{"formula": "amorphous InGaZnO4 of low density (5.53 g/cm³)", "case": "Ga atom (bonded to 3 O and 1 H; to 4 O without the defect; 1.70 Å from the defect) at an O vacancy holding one H (charge -1; as H on metal; the missing O was bonded to 1 Ga and 2 Zn; nearest metals Zn at 1.8 Å, Zn at 2.5 Å, Ga at 2.7 Å, Zn at 3.4 Å and Ga at 3.8 Å)", "xc": "r²SCAN", "remark": "not checked against measurements; a learned potential made the glass; metals trap two of the electrons, and in HSE06 such forms are almost never as stable as charge +1; without the cell's charged background, about 0.2 eV higher per unit of positive charge; with the core hole its sign may differ", "initial-state chemical shift of the Ga 1s binding energy from its mean in the defect-free film [eV]": -0.11, "Ga 1s binding energy shift in the initial-state approximation, relative to the same atom without the defect [eV]": 0.56}